Simulation summary

- regular Ge-Ge bond near the GeO2/Ge(001) interface with an H atom added, d_int = 1.1 Å (in Ge, from interface #1): HSE06 (remark: one site in one model; the passivant doesn't stay bonded at the defect; the defect moves or rebonds away from this site; includes a wider rearrangement of the stack; this method missed its lab check) Fermi energy relative to the Ge VBM at which charge states +1 and -1 are equally stable 0.26 eV
- an O vacancy near the interface of HfO2 on Ge(001), 1.1 Å into the amorphous HfO2 from interface 2, the lower (001) face of Ge against HfO2, at a site bonded to 1 Ge + 1 Hf: HISS (remark: one site in one model; one charge is only metastable; the same calculation in HSE06 missed its lab check) Fermi energy relative to the Ge VBM at which charge states -1 and -2 are equally stable 1.73 eV